At the r2SCAN meta-GGA level, GaPd2Ca [P6_3/mmc] shows a hyperbolic bandwidth of 0.00 eV and an average interband dielectric loss factor ε″ over the 800–2500 nm band of 21. At the r2SCAN meta-GGA level, Zr2Sc [C2/c] shows a hyperbolic bandwidth of 0.00 eV and an average interband dielectric loss factor ε″ over the 800–2500 nm band of 41. According to r2SCAN meta-GGA, YSrB12 [P4/mmm] has a hyperbolic bandwidth of 0.13 eV and an average interband dielectric loss factor ε″ over the 800–2500 nm band of 5.4. At the r2SCAN meta-GGA level, Sc2CrAl3 [P63/mmc] shows a hyperbolic bandwidth of 0.00 eV and an average interband dielectric loss factor ε″ over the 800–2500 nm band of 35. At the r2SCAN meta-GGA level, Ni5Zn [Cmmm] shows a hyperbolic bandwidth of 0.00 eV and an average interband dielectric loss factor ε″ over the 800–2500 nm band of 50. At the r2SCAN meta-GGA level, Sr2MgAg3Zn4 [P-4m2] shows a hyperbolic bandwidth of 0.00 eV and an average interband dielectric loss factor ε″ over the 800–2500 nm band of 38. At the r2SCAN meta-GGA level, GaAgRhBa2 [P4/nmm] shows a hyperbolic bandwidth of 0.00 eV and an average interband dielectric loss factor ε″ over the 800–2500 nm band of 28. At the r2SCAN meta-GGA level, AgMg11Ca [C2/m] shows a hyperbolic bandwidth of 0.00 eV and an average interband dielectric loss factor ε″ over the 800–2500 nm band of 53. At the r²SCAN+rVV10 level, CuSb2 [P-3m1] shows a hyperbolic bandwidth of 0.00 eV and an average interband dielectric loss factor ε″ over the 800–2500 nm band of 56. At the r2SCAN meta-GGA level, Co4La8Sr [I4/m] shows a hyperbolic bandwidth of 0.00 eV and an average interband dielectric loss factor ε″ over the 800–2500 nm band of 40. At the r2SCAN meta-GGA level, Ru2Mg3Y2 [C2/m] shows a hyperbolic bandwidth of 0.00 eV and an average interband dielectric loss factor ε″ over the 800–2500 nm band of 40. According to r2SCAN meta-GGA, ZnRhAcCa [Amm2] has a hyperbolic bandwidth of 0.00 eV and an average interband dielectric loss factor ε″ over the 800–2500 nm band of 37.